Simulation summary

restructured form of amorphous InGaZnO4 with OH, subsequently with OH swapped for Br at 0.9/nm², recoil ejection of Br from the surface, kick along the outward normal to the Br atom, which has 1 Br-In bond to the surface and is outermost, 1.16 nm² cell at 0 K, one trajectory after a recoil of 4.526 eV
functional: r2SCAN molecular dynamics
remark: a learned potential made the glass
ΔPE at 16.3 fs: 0.48 eV
ΔPE at 32.8 fs: 1.17 eV
ΔPE at 52.3 fs: 1.84 eV
ΔPE at 73.3 fs: 2.35 eV
ΔPE at 97.3 fs: 2.73 eV
ΔPE at 122.8 fs: 2.96 eV

HfZrO4 in Pc, Al on Hf's site next to Sr on Hf's site, polar orthorhombic phase, Hf and Zr in alternate (001) planes, charge -3
functional: r2SCAN meta-GGA
2-atom average of the O net atomic charge (Bader) at 4.1 Å from the defect center: -1.33 e
Bader effective charge of an individual Zr atom at a distance of 4.9 Å from the defect center: 2.65 e

the reaction N2H4* → 2 NH2* on Ir(111) precovered with 1.9 hfac per nm², 1.61 nm² cell, hfac: hexafluoroacetylacetonate
functional: RPBE//rev-vdW-DF2
remark: the barrier may be too low, as DFT didn't follow the whole path; any barrier to entering the layer is left out
transition-state energy relative to the gas-phase reactant: -0.41 eV

Si dangling bond (backed by two O and one Si) with B in place of the Si near the interface of SiO2 on Si(111), 1.4 Å into the amorphous SiO2 from interface 1
functional: HISS
remark: one site in one model; shallow levels aren't counted
equilibrium charge state for any Fermi level position in the Si gap: 0.00 e